{"formula": "Sn4GeS5Se5", "sg": "Cm", "xc": "r2SCAN+rVV10", "remark": "doubtful", "hole eff. mass (directional harmonic avg.) [m_0]": 0.663}
{"formula": "CsZnAs", "sg": "P-6m2", "case": "(11-20) surface, 4.2 Å film", "xc": "vdW-DF3-opt1", "calculated band-gap energy [eV]": 1.08}
{"formula": "(110) intermetallic VAgAl2 surface", "sg": "P4/mmm", "case": "7.8-Å-thick slab", "xc": "vdW-DF-C09", "remark": "doubtful: it includes the strain energy of another functional's geometry", "surface formation energy [J m⁻²]": 1.83}
{"formula": "(100) Pb3S2Se surface", "sg": "Immm", "case": "10.5-Å-thick slab", "xc": "WC", "remark": "doubtful: it includes the strain energy of another functional's geometry", "surface formation energy [J m⁻²]": 0.54}
{"formula": "In5NP4", "sg": "I-4", "case": "Ge_P, 1 in every 16 substituted", "xc": "r²SCAN", "unit-cell edge length a [angstrom]": 9.034, "lattice parameter c [angstrom]": 5.750, "average distance from the dopant site to its 4 nearest neighbors [angstrom]": 2.600, "change in cell volume per atom [%]": 0.652}
{"formula": "NbWSi3C5", "sg": "P3m1", "case": "N_C (site 4 of 5), 1 in every 20 substituted", "xc": "r²SCAN", "D(E) averaged from about 0.4 eV below to about 0.4 eV above EF [states/eV per atom]": 0.301}
{"formula": "Sc8Bi3SbS4", "sg": "Fmm2", "xc": "r2SCAN+SOC", "D(E) averaged from about 0.4 eV below to about 0.4 eV above EF [states/eV per atom]": 0.494}
{"formula": "indium mercury selenide In4HgSe3", "sg": "Pmn2_1", "xc": "r²SCAN", "D(E) averaged from about 0.4 eV below to about 0.4 eV above EF [states/eV per atom]": 0.070}
{"formula": "Pb4Se3Te", "sg": "Fmmm", "xc": "HSE", "calculated band-gap energy [eV]": 0.69}
{"formula": "GeSe2", "sg": "I-42d", "case": "Zn_Ge, 1 in every 10 substituted", "xc": "HSE", "remark": "doubtful: it includes the strain energy of another functional's geometry", "substitutional energy [eV]": 1.83}
{"formula": "vacancy-ordered double perovskite Rb2SnCl6", "xc": "GGA-PBEsol", "maximum zone-centre phonon frequency ω_max of the modelled cell [1/cm]": 300.0}
{"formula": "molybdenum carbide Mo2C", "sg": "P-31m", "case": "(10-10) facet, 18.0-Å-thick slab", "xc": "HISS", "remark": "doubtful: it includes the strain energy of another functional's geometry", "surface formation energy [J m⁻²]": 3.46}
{"formula": "LaCu2GaGe", "sg": "P4/nmm", "xc": "PET-MAD-S 1.6 (machine-learned potential)", "average volume per atom [Å³ per atom]": 17.9}
{"formula": "VB2F8", "sg": "C2/m", "case": "F_i^{0}, 33-atom host supercell", "xc": "r2SCAN+D3(BJ)", "total magnetic moment per cell [Bohr magnetons]": 8, "maximum local spin moment [Bohr magnetons]": 2.451}
{"formula": "beryllium hydride BeH2", "sg": "I-42d", "case": "V_Be^{0}, 48-atom supercell, Be-rich conditions", "xc": "HSE", "remark": "doubtful: it includes the strain energy of another functional's geometry", "defect formation energy [eV]": 2.56}
{"formula": "Ge2SnF8", "case": "neutral F vacancy (site 1 of 3) in a sheet, 33-atom cell", "xc": "vdW-DF2", "total magnetic moment per cell [Bohr magnetons]": 1, "maximum local spin moment [Bohr magnetons]": 0.392}